Task: estimate the r2SCAN result for ErRu2P2 (space group I4/mmm) (remark: 4f levels left out).
Answer: calculated band gap 0.00 eV

Task: estimate the r2SCAN result for monoclinic BiPbPd2 (space group Cm, monoclinic).
Answer: ε″ (interband, 0.5 eV) 118, ε″ (interband, 0.75 eV) 76, ε″ (interband, 1 eV) 54, ε″ (interband, 1.25 eV) 40, ε″ (interband, 1.5 eV) 34 and ε″ (interband, 2 eV) 24

Q: What does r2SCAN give for CoNi6Rh (space group P4/mmm)?
A: The maximum ρλ over the transport axes is 7.96 ×10⁻¹⁶ Ω m² and the spin polarization of the current is 47 %.

Task: estimate the r2SCAN result for tetragonal Ga9MgSc2 (space group P4/mmm, tetragonal).
Answer: enthalpy of formation -0.34 eV atom⁻¹

Q: What does r2SCAN give for tetragonal Ni4Co2Zr (space group I4/mmm, tetragonal)?
A: The absolute value of eQV_zz/h at the cobalt nucleus is 26.5 MHz, the max. NQR freq. (Co) is 5.67 MHz, the zz component of the Ni electric-field-gradient tensor in its principal axis system is -3.32 ×10²¹ V/m², the asymmetry parameter η of the Ni EFG tensor is 0.54, the absolute value of eQV_zz/h at the nickel nucleus is 13.0 MHz and the max. NQR freq. (Ni) is 6.81 MHz.

Q: What does r2SCAN give for orthorhombic SnMn2S4 (space group Cmmm, orthorhombic)?
A: The energy separation to the next valence band of the same spin is 0.08 eV.

Q: What does r2SCAN give for Au8Zn2Sn (space group C2/m)?
A: The real dielectric function ε_1(633 nm) is -18 and the imaginary permittivity ε″ at 633 nm is 17.

Task: estimate the r2SCAN+rVV10 result for monoclinic C6H4Cl3CsN2O3 (space group P21/m, monoclinic).
Answer: hole effective mass along the b axis 1.5 mₑ and hole effective mass along the a axis 2.5 mₑ

Q: What does r2SCAN give for orthorhombic ordered Ba0.7Ca0.3 (space group Amm2, orthorhombic)?
A: The average Bader volume of Ba is 56.1 Å^3 and the average Bader volume of Ca is 65.4 Å^3.

Q: What does r2SCAN give for KCo2As2 (space group I4/mmm)?
A: The bare Drude plasma energy is 3.14 eV, the smallest principal value of unscreened ħω_p is 1.49 eV, the energy of the lowest-lying plasmon is 11.55 eV, the localized surface plasmon resonance quality factor −ε_1/ε_2 at 633 nm is 0.17, the solar absorptance at zero transmittance is 57 % and the luminous transmittance T_lum for a 10 nm thin film is 42 %.

Task: estimate the r2SCAN result for orthorhombic GaRh2Sc2 (space group Immm, orthorhombic).
Answer: wavelength of the dip in reflectivity 530 nm and reflectivity at the bottom of the spectral dip 43 %

Q: What does r2SCAN give for triclinic ordered TiGe0.25Si1.75 (space group P-1, triclinic)?
A: The cell volume per atom is 14.4 Å^3/atom.